Computed values

With r2SCAN+rVV10//rev-vdW-DF2, we obtain for the elementary step Hf(NH3)Br* → Hf(NH3)* + Br* at the Hf/N-terminated (100) surface of HfN (remark: this method puts whole depositions too far uphill) an energy change of the surface reaction, each species adsorbed on its own of 0.53 eV.

Calculations on the reaction O-H* + O-AlMe(OiPr)* → (O)2Al(OiPr)* + CH4 (later ligand exchange; following O-H* + AlMe2(OiPr) → O-AlMe(OiPr)* + CH4; the grafted Al is bonded to one O and one OH of the surface) on Si(100)-(2×1) with one Si–OH and one Si–H on every dimer (same-side OH ordering along the row) (1.18 nm² cell) with HSE06-D3(BJ)//r2SCAN+rVV10 with a CCSD(T) cluster correction (remark: not checked against measurements) yield a ΔE_rxn (to separated products) of -0.37 eV, a reaction energy with the products still adsorbed of -0.51 eV and a ΔE_des (gaseous product) of 0.14 eV.

With HSE06-D3(BJ)//r2SCAN+rVV10, we obtain for the reaction AlCH3(g) + H* → AlH(CH3)* (insertion in a surface bond) at a surface In atom on hydrogen-covered InN(0001) (H on three top atoms in four, 1.30 nm² cell) (remark: not checked against measurements; a carrier lies partly on the slab's underside) an E_rxn (product vs. separated reactants) of -2.66 eV.

Calculations on CCHCH2CHCCHCHCO(ads) → CHCHCCHCH2CHC(ads) + CO(ads) on Pt(111) with RPBE//rev-vdW-DF2 (remark: not checked against measurements) yield an energy change of the surface reaction, each species adsorbed on its own of -0.59 eV.

Calculations on the CH3CH2CH* → CH3CH2C* + H* step on Al-terminated D0₂₃-ZrAl3(110) with rev-vdW-DF2 (remark: not checked against measurements) yield an energy change of the surface reaction, each species adsorbed on its own of 0.56 eV.

Calculations on the reaction ZrCp2Cl2* + H* → ZrCp2Cl* + HCl* on Si-terminated ZrSi2(021) (axes c < a < b) with RPBE//rev-vdW-DF2 (remark: this method puts whole depositions too far uphill) yield an energy change of the surface reaction, each species adsorbed on its own of 1.33 eV.

Calculations on the reaction Hf(MeCp)2* → Hf(MeCp)* + (MeCp)* on Si-terminated HfSi(210) (axes b < c < a) with optB88-vdW//rev-vdW-DF2 (remark: this method puts whole depositions too far uphill) yield an energy change of the surface reaction, each species adsorbed on its own of -0.18 eV.

With optB88-vdW//rev-vdW-DF2, we obtain for the reaction Cu(acac)* → Cu* + acac* on Al/Cu-terminated η2-CuAl(001) (axes b < c < a) (acac: acetylacetonate) (remark: this method puts whole depositions too far uphill) an energy change of the surface reaction, each species adsorbed on its own of 0.07 eV.

With RPBE//rev-vdW-DF2, we obtain for the reaction CHCHC* → C2H2* + C* on Al-terminated NiAl(100) (remark: not checked against measurements) an energy change of the surface reaction, each species adsorbed on its own of -0.83 eV.

Calculations on the reaction NH* → H* + N* on Al/Co-terminated CoAl(110) precovered with 14.3 Al per nm² (0.91 nm² cell) with RPBE//rev-vdW-DF2 (remark: not checked against measurements; the surface itself rearranges) yield an energy change of the surface reaction, each species adsorbed on its own of -0.09 eV.

With RPBE//rev-vdW-DF2, we obtain for the splitting of surface-bound SiH4 into surface-bound SiH3 and H on the Ni/Si-terminated (111) face of NiSi already carrying 8.6 CO adsorbates per square nanometer (1.16 nm² cell) (remark: not checked against measurements; the surface itself rearranges; the layer rearranges into a higher form than its reference, and a lower one may exist) an energy change of the surface reaction, each species adsorbed on its own of -0.39 eV.

With RPBE//rev-vdW-DF2, we obtain for the reaction Si2H6* → 2 SiH3* on Si-terminated MnP-type RhSi(011) (axes b < a < c) precovered with 12.6 Si per nm² (1.58 nm² cell) (remark: not checked against measurements; the search may have missed a lower arrangement of the layer) an energy change of the surface reaction, each species adsorbed on its own of -1.00 eV.

Calculations on the reaction Se (adatom) + Si (top layer) → Se (top layer) + Si (adatom) (an adatom's exchange into the top layer) on Si0.5Ge0.5 (001) 2x1, clean, fully strained to Si, in-plane strain −2.0% (2.36 nm² cell) with rev-vdW-DF2//r2SCAN+rVV10 (remark: not checked against measurements; one random arrangement of the alloy) yield a reaction energy (ΔE_rxn) of 0.27 eV.

With RPBE//rev-vdW-DF2, we obtain for the reaction CH3OH* → CH2OH* + H* on Sc/Si-terminated ScSi(010) (axes c < a < b) (remark: not checked against measurements) an energy change of the surface reaction, each species adsorbed on its own of 0.10 eV.

Calculations on the etch step (*GeH)(*Si)2Si(OH) + HBr(g) → (*GeH)(*Si)SiBr(OH) + *SiH (HBr breaking the Si-Si back bond) on OH- and H-capped Si0.5Ge0.5(100) (each dimer's Si bearing OH, its Ge bearing H, on alternate sides of the row) (at a site where one Si atom starts bonded to O at 1.66, Si at 2.35, Si at 2.37, Ge at 2.47 Å, 1.22 nm² cell) with rev-vdW-DF2//r2SCAN+rVV10 (remark: not checked against measurements; one random arrangement of the alloy; other bonds change too) yield a product energy with respect to the separated reactants of -0.51 eV.

With r2SCAN+rVV10, we obtain for the reaction Si-O + H2S → Si-SH + H-O of one molecule with one Si-O bond in amorphous Si28B6P4O75 (BPSG, 3 B : 2 P : 14 Si) (lowest found in a search over such bonds) (remark: this method missed its lab check on reaction energies; the glass is a bond-switching model) a ΔE_rxn (vs. free molecule + empty glass, negative = favourable) of 0.06 eV.

Calculations on the reaction ZnEt2 → ZnEt* + Et* (dissociative adsorption) on clean (0001) surface of Ti (1.19 nm² cell) with RPBE//r2SCAN+rVV10 (remark: not checked against measurements; its electronic state is in doubt; r2SCAN+rVV10's magnetism here may be an artefact) yield an E_rxn (product vs. separated reactants) of -1.37 eV and a reaction energy relative to the separated reactants, product at the best site found of -1.85 eV.

Calculations on the elementary step CH3CH2OH* → CH2CH2OH* + H* on I-covered Mo(110) with 5.3 preadsorbed I atoms per nm² (1.12 nm² cell) with r2SCAN+rVV10//rev-vdW-DF2 (remark: not checked against measurements; the layer rearranges into a higher form than its reference, and a lower one may exist) yield an energy change of the surface reaction, each species adsorbed on its own of 0.13 eV.

Calculations on the reaction Ta(NH3)Cp(CO)3* → TaCp(CO)3* + NH3* on N-terminated ε-TaN(10-11) with r2SCAN+rVV10//rev-vdW-DF2 (remark: this method puts whole depositions too far uphill) yield an energy change of the surface reaction, each species adsorbed on its own of -1.57 eV.

With r2SCAN on r2SCAN+rVV10 geometries, we obtain for the reaction Ge-Se + H2O → Ge-OH + H-Se of one molecule with one Ge-Se bond in amorphous GeSe2 (at one 2.4 Å bond picked for a low product, with the attacked Ge bonded to 4 Se, and the leaving Se to 1 Se and 1 Ge at an angle of 108° to the bond) (remark: the same calculation in r2SCAN+rVV10 missed its lab check on reaction energies; a learned potential made the glass) a ΔE_rxn (vs. free molecule + empty glass, negative = favourable) of -0.10 eV.

With optB88-vdW//rev-vdW-DF2, we obtain for the decomposition of Si2H6* to SiH3SiH2* + H* over silicon-terminated Mo3Si(110) with preadsorbed iodine (5.9 atoms/nm²) (1.35 nm² cell) (remark: not checked against measurements; it may split as it lands) an energy change of the surface reaction, each species adsorbed on its own of 0.39 eV.

Calculations on the surface reaction hfac(ads) → CF3C(O)CC(CF3)O(ads) + H(ads) on Ir(100) (hfac: hexafluoroacetylacetonate) with RPBE//rev-vdW-DF2 (remark: not checked against measurements) yield an energy change of the surface reaction, each species adsorbed on its own of -0.03 eV.

With optB88-vdW//rev-vdW-DF2, we obtain for the reaction CH3NH* → CH3N* + H* on Al/Cu-terminated θ-CuAl2(101) (remark: not checked against measurements) an energy change of the surface reaction, each species adsorbed on its own of -0.02 eV.

With r2SCAN+rVV10//rev-vdW-DF2, we obtain for the surface reaction SiI3OH_ads → SiI3_ads + OH_ads on Mo5Si3(110), Si termination (remark: not checked against measurements; an adsorbed state has a lower form, perhaps behind a barrier) an energy change of the surface reaction, each species adsorbed on its own of -0.93 eV.

Calculations on the elementary step AlClF* → AlCl* + F* at the Al/Ru-terminated (110) surface of RuAl with rev-vdW-DF2 (remark: this method puts whole depositions too far uphill) yield an energy change of the surface reaction, each species adsorbed on its own of 0.57 eV.

With r2SCAN+rVV10//rev-vdW-DF2, we obtain for the reaction CH3CH(CH3)OH* → CH3CH(CH3)O* + H* on Si/Ti-terminated C54-TiSi2(131) (axes a < b < c) (remark: not checked against measurements) an energy change of the surface reaction, each species adsorbed on its own of -0.65 eV.

With r2SCAN+rVV10, we obtain for the reaction O-H* + SiCl4 → O-SiCl3* + HCl (first ligand exchange) on hydroxylated β-Ga2O3(010), with 5.8 terminal OH and 5.8 bridging OH per nm² (1.37 nm² cell) (remark: not checked against measurements) an energy of the separated products relative to the separated reactants of -0.72 eV, an energy of the separated products relative to the separated reactants for the best site identified of -0.79 eV, a reaction energy ΔEr before product desorption, referenced to the separated reactants of -1.14 eV and a ΔE_des (gaseous product) of 0.42 eV.

Calculations on the etch step (*N)2(*NH)Si(CH3) + HF(g) + H2O(g) → (*N)2SiF(CH3)···*NH2 + H2O(g) (HF adding across the Si-N back bond (to *NH), with H2O as the proton's relay) on NH2/NH-terminated β-Si3N4(0001) (6.0 NH2/nm², 6.0 NH/nm²) (1.50 nm² cell) with r2SCAN+rVV10 (remark: not checked against measurements) yield an energy of the separated products relative to the separated reactants of 0.55 eV, an overall reaction energy at the best site identified (reactants and products both separated) of 0.37 eV and a reaction energy before product desorption (relative to isolated reactants) of -0.20 eV.

Calculations on SiHCl3* → SiHCl2* + Cl* over RuSi(110) in the CsCl structure type, Ru/Si-terminated, carrying 3.1 PF3/nm² (0.97 nm² cell) with rev-vdW-DF2 (remark: not checked against measurements) yield an energy change of the surface reaction, each species adsorbed on its own of -0.68 eV.

Calculations on the decomposition of surface-bound RhCl(CO) to surface-bound Rh(CO) and chlorine adatom on Rh(100) with r2SCAN+rVV10//rev-vdW-DF2 (remark: this method puts whole depositions too far uphill) yield an energy change of the surface reaction, each species adsorbed on its own of -0.12 eV.

With r2SCAN+rVV10, we obtain for the reaction CH2* → CH* + H* (decomposition of an adsorbed fragment; the group's H moves to a surface Ge atom that is two bonds from its site) bridging the two atoms of one dimer (Ge and Ge) on otherwise bare Ge(001)-(2×1) (2.56 nm² cell) (remark: not checked against measurements; other bonds change too; the initial surface has a lower form; the surface rearranged as it relaxed) a reaction energy (ΔE_rxn) of 1.27 eV.

Calculations on the ligand transfer F* + SnCl4 → Cl* + SnFCl3, which hands Cl to a top Zn atom (originally bonded to 5 F) on ZnF2(110) (1.65 nm² cell) with r2SCAN+rVV10 (remark: not checked against measurements; the product has a lower form) yield a net reaction energy including product desorption, relative to the separated reactants of 0.60 eV and an E_des(product) of 2.51 eV.